fcc Cu(110) contact to rhombohedral RbTmO₂(101̄4), coincidence cell 2; r2SCAN+rVV10 with HSE06 band edges (remark: this method failed a lab check: a barrier's change between two metals on one substrate; 4f levels left out); electron barrier height: 1.75 eV; hole barrier height: 3.37 eV